crystal & space group & method & magnetic moment [μB/atom] \\
\hline
Cr4RuIr3 & I4/mmm, tetragonal & DFT-r2SCAN & 0.00 \\
Co3Ni2Rh & Fddd, orthorhombic & DFT-r2SCAN & 1.34 \\